{"compound": "amorphous-phase InGaZnO4", "system": "O atom (bonded to 1 Ga and 3 Zn; 2.87 Å from the defect) at an O vacancy (charge 0; the missing O was bonded to 3 In and 1 Ga; nearest metals Ga at 1.4 Å, In at 1.9 Å, In at 2.2 Å, In at 2.6 Å and Ga at 3.4 Å)", "method": "HSE06 on r²SCAN geometries", "remark": "such values missed their lab check; a learned potential made the glass", "¹⁷O C_Q [MHz]": -3.54}
{"compound": "tetragonal polymorph of HfO2 (P42/nmc) with silicon replacing 6.25% of the host cations", "system": "clamped to the polar phase's (001) plane at -1% biaxial strain, in its own lowest orientation, one quasi-random Hf30Si2O64 cell", "method": "r²SCAN", "remark": "not checked against measurements; the tetragonal cell is distorted, and is tetragonal only on average", "calculated VBM–CBM gap (counting any defect levels) [eV]": 5.00}
{"compound": "amorphous InGaZnO_x (In/Ga/Zn molar ratio 4/2/3)", "system": "O atom (bonded to 1 In, 1 Ga and 1 Zn; 3.03 Å from the defect) at an O vacancy holding one H (charge -1; as H on metal; the missing O was bonded to 3 In and 1 Zn; nearest metals In at 2.2 Å, In at 2.2 Å, Zn at 2.3 Å, In at 2.3 Å and Ga at 3.2 Å)", "method": "r²SCAN", "remark": "not checked against measurements; a learned potential made the glass; it may ionize in a larger cell; metals trap two of the electrons, and in HSE06 such forms are almost never as stable as charge +1; without the cell's charged background, about 0.2 eV higher per unit of positive charge; with the core hole its sign may differ", "O 1s BE shift (initial state only) vs. mean O BE of the defect-free film [eV]": 0.16, "ΔEB(O 1s, initial state) with respect to the same site in the defect-free cell [eV]": 0.05}
{"compound": "a-InZnO (In:Zn = 5:1)", "system": "O atom (bonded to 3 In; 3.96 Å from the defect) at an O vacancy (charge +2; the missing O was bonded to 2 In and 1 Zn; nearest metals In at 1.9 Å, Zn at 2.0 Å, In at 2.2 Å, In at 3.0 Å and In at 3.2 Å)", "method": "LAK on r²SCAN geometries", "remark": "such values missed their lab check; a learned potential made the glass; the structure isn't a minimum in HSE06", "¹⁷O C_Q [MHz]": 3.31}